First-principles data

With r2SCAN meta-GGA, we obtain for ScPd6Bi [P4/mmm] a volume-normalised absorption cross-section of a small spherical particle in water over 400–700 nm of 11 μm²/μm³ and a volume-normalised absorption cross-section of a small spherical particle in water over 700–1350 nm of 3.8 μm²/μm³.
With r2SCAN+rVV10, we obtain for tetragonal barium strontium iridium silicide BaSrIr₂Si₂ [P4mm] a volume-normalised absorption cross-section of a small spherical particle in water over 400–700 nm of 22 μm²/μm³ and a volume-normalised absorption cross-section of a small spherical particle in water over 700–1350 nm of 7.8 μm²/μm³.
Calculations on tetragonal terbium scandium germanide TbScGe [I4/mmm] with r2SCAN meta-GGA yield a volume-normalised absorption cross-section of a small spherical particle in water over 400–700 nm of 16 μm²/μm³ and a volume-normalised absorption cross-section of a small spherical particle in water over 700–1350 nm of 4.7 μm²/μm³.
With r2SCAN meta-GGA, we obtain for Mg7Au2In [I4/mmm] a volume-normalised absorption cross-section of a small spherical particle in water over 400–700 nm of 12 μm²/μm³ and a volume-normalised absorption cross-section of a small spherical particle in water over 700–1350 nm of 4.5 μm²/μm³.